Computed values

Calculations on Cu(Ga) in hexagonal Ba5Ga2Al3Sn [P-6m2] (1/6 substitution) with MACE-MPA-0 (machine-learned potential) yield a ΔE_sub of 0.83 eV. Calculations on orthorhombic Cs4CdHgTe4 [I222] with GGA-PBEsol yield a formation energy from the elements of -0.85 eV per atom. Calculations on a two-dimensional (2D) nanosheet of monoclinic ZrPtSe4 [C2/m] (N = 2 layers) with rev-vdW-DF2 yield an ionization energy of 5.43 eV. Calculations on a neutral Sc-on-Y antisite in YScPd [P31m] (27-atom cell) with OFR2 yield an electronic DOS in a window of about ±0.4 eV centered on the Fermi energy of 1.057 states/eV per atom. Calculations on a (101) slab of tetragonal U3Si [I4/mcm] (film 9.7 angstroms in thickness) with r²SCAN yield an electron work function of 3.52 eV. With PET-OMat-S (machine-learned potential), we obtain for orthorhombic Ir4CoRu4 [Imm2] a formation energy from the elements of 0.02 eV per atom. With rVV10, we obtain for a two-dimensional (2D) nanosheet of monoclinic Ca2PbBr6 [C2/m] (N = 2 layers) a cleavage energy of 0.22 J/m^2. With HSE, we obtain for a (100) slab of monoclinic Sc5SeS5 [C2/m] (film 16.4 angstroms in thickness) (remark: doubtful: it includes the strain energy of another functional's geometry) a surface energy γ of 1.46 J/m^2. Calculations on orthorhombic Sr3Bi2O [Cmcm] with HISS yield a calculated band gap of 0.00 eV. Calculations on a (001) slab of monoclinic TiTa2W4 [C2/m] (film 14.2 angstroms in thickness) with GGA-PBEsol yield a surface energy γ of 3.69 J/m^2. With r²SCAN+D3(BJ), we obtain for a sheet of MgSn4ZnO6 [Cm] (2 layers) (remark: doubtful) a hole conductivity effective mass (directional harmonic mean) of 1.448 m_0. With GGA-PBEsol, we obtain for the (101) surface of NdZnAsO [P4/nmm] (3.6 Å film) an ionization energy of 3.93 eV.